Simulation summary

When a (100) film of Pt4Ni4Ga (about 8 Å thick (on the ordered crystal's own axes)) is calculated with DFT (LDA) (remark: doubtful), the magnetic moment is 0.3 μ_B/atom.

When ordered CdSe0.25Te0.75 [Amm2] is calculated with DFT (LDA), the bulk modulus B is 47 GPa.

When the (010) surface plane of LuO2 [C2/m] (film thickness 3.6 Å) is calculated with TASK, the electron affinity is 0.3 eV.

When SnAl2I2Br4 [P1] is calculated with rev-vdW-DF2, the calculated E_gap is 2.2 eV.